At the r2SCAN+SOC level, $\mathrm{V_{Pt}}^{0}$ (site 1 of 4) in ZnPt$_{7}$Ca$_{2}$P$_{3}$ (space group I-4m2, no. 119) (26-atom cell, chemical potentials of the pure elements) (remark: doubtful: it includes the strain energy of another functional's geometry) shows a formation energy of 1.4 eV.